At the r2SCAN level, a (11-20) film of Pt7Ni2 (about 7 Å thick ({211} on the underlying cubic axes), with Pd for the outermost Pt) (remark: doubtful) shows a work function of 4.91 eV. According to PBEsol, a neutral native Te interstitial in InHf4Te8 (R-3m, #166) (52-atom cell, from the pure elements) has a defect formation energy of 1.09 eV.